At the transition-state theory on HSE06-D3(BJ)//r²SCAN+rVV10 (no better than guessing on published processes) level, the initial uptake of RuO4 with no inhibitor on Si(110), with one H on each top Si atom versus amorphous SiO2 with 4.1 OH per nm² (precursor at 10 Pa) (remark: r2SCAN+rVV10 missed its lab check on sticking probabilities; first steps on ideal surfaces, not a film's selectivity; one patch of a glass that a learned potential made; the limits are for a further step that takes 1 s or no time; the slab has a lower form; this approach missed its lab check on selectivity; uptake on H-terminated Si(110) may be too low) shows a lower bound on log10[r(H:Si(110))/r(SiO2)] at 150 °C of 12.0, a lower bound on log10[r(H:Si(110))/r(SiO2)] at 250 °C of 10.0, a lower bound on log10[r(H:Si(110))/r(SiO2)] at 350 °C of 8.6, a maximum estimated log10 of the H-terminated Si(110) to SiO2 uptake-rate ratio at 150 °C of 23.7, a maximum estimated log10 of the H-terminated Si(110) to SiO2 uptake-rate ratio at 250 °C of 21.7 and a maximum estimated log10 of the H-terminated Si(110) to SiO2 uptake-rate ratio at 350 °C of 20.3.